When the (101) facet of ordered NbW0.8Mo0.2 (No. 123) (9.4 Å film) is calculated with DFT-PBEsol, the D(E) averaged from about 0.2 eV below to about 0.2 eV above E_F is 0.920 states/eV per atom.

We ran DFT-PBEsol on CrCoNi2 (P4/mmm) (remark: doubtful) and found that its calculated electronic band gap is 0.00 eV.